First-principles data

With r2SCAN meta-GGA, we obtain for MnAl5 [P-62m] a rigidity modulus of 58 GPa and a Young's modulus of elasticity of 139 GPa.

Calculations on hexagonal CuCrO₂ [#194] with r²SCAN+U+rVV10 yield a rigidity modulus of 56 GPa and a Young's modulus of elasticity of 153 GPa.